{"formula": "ordered Zr₀.₂₅Ti₀.₇₅Se₂", "case": "neutral zirconium on the titanium site in a sheet, 36-atom cell", "xc": "HSE", "remark": "doubtful", "calculated widest band gap in the vicinity of the Fermi level [eV]": 0.397}
{"formula": "URuSn", "sg": "P31m", "xc": "AM05", "density of states within about 0.4 eV of the Fermi energy [states/eV per atom]": 1.903, "DOS spin polarization near E_F [%]": 60.38, "maximum site-projected spin moment [μB]": 1.401}
{"formula": "WSiC₂", "sg": "R3m", "case": "(112̄0) surface plane, 7.7 Å film", "xc": "r²SCAN", "specific surface energy [J/m²]": 2.1}
{"formula": "scandium(III) telluride", "sg": "C2/c", "case": "(010) surface plane, 18.3 Å film", "xc": "HSE", "average nearest-neighbour interatomic distance [angstrom]": 2.846, "z_max − z_min of the slab's atomic positions [angstrom]": 16.73, "smallest interatomic separation [angstrom]": 2.719}
{"formula": "CuAg₈", "case": "(001) slab, about 11 Å thick ({311} on the underlying cubic axes), with Hg for the outermost Ag", "xc": "GGA-PBEsol", "average nearest-neighbour interatomic distance [angstrom]": 2.779, "geometric thickness (center to center of the outermost atoms) [angstrom]": 9.782, "first-neighbor distance from a substitutional site to the film's host atoms [angstrom]": 2.884}
{"formula": "RaCa2As2", "sg": "P-3m1", "case": "(11-20) surface, 4.9 Å film", "xc": "GGA-PBEsol", "VBM depth below vacuum [eV]": 3.4}
{"formula": "In₆Rh", "sg": "P4/mmm", "xc": "HSE", "K_0 [GPa]": 56}
{"formula": "TaTi₂C₂N", "sg": "P3̄m1", "case": "(101̄0) surface plane, 8.0 Å film", "xc": "GGA-PBEsol", "density of states within about 0.2 eV of the Fermi energy [states/eV per atom]": 0.448}